| Formula | Space group | System | Method | Work function [eV] |
|---|---|---|---|---|
| trigonal LiCo2Ga3 | P-3m1 | (11-20)-oriented surface | r²SCAN | 3.6 |
| cubic ScIr3B | Pm-3m | (111)-oriented surface | r²SCAN+rVV10 | 5.2 |
| hexagonal NaBC | P63/mmc | (0001)-oriented surface | r²SCAN | 3.0 |
| MAX-phase Ti2GaN | - | (10-10)-oriented surface | GGA-PBEsol | 3.9 |
| cubic SrVO3 | - | (211)-oriented surface | r²SCAN | 3.9 |
| atokite (Pd3Sn) | - | (221)-oriented surface | r²SCAN | 4.5 |
| Mg5Hf9N14 | C2/m | (171) surface | r²SCAN | 2.1 |
| cubic TaVMn2 | Fm-3m | (331)-oriented surface, non-spin-polarized | r²SCAN | 4.2 |